First-principles data

formula & system & method & average Hf–O(phosphoryl) bond length [angstrom] & d$_{avg}$(Hf–OH) [angstrom] & mean bond length ⟨Hf–O$_w$⟩ [angstrom] & hydrogen-bond number N$_{HB}$ (donor: solute, acceptor: outer waters) & number of hydrogen bonds accepted from outer-sphere water molecules \\
\hline
aqueous [Hf(H2P2O7)(OH)2(H2O)4] & capped trigonal prismatic, singlet, ligand bound by 1 phosphoryl O, protonated at phosphoryl O ×2; ligand, in any protonation state: pyrophosphate & B3LYP-D4/C-PCM with 12 explicit outer waters & 2.149 & 2.059 & 2.249 & 6 & 6 \\